ZrTiPd2Sn2 [P-4m2, no. 115] / PBEsol / alloy formation enthalpy from the F-43m parent compounds TiPdSn and ZrPdSn 12.63 meV per atom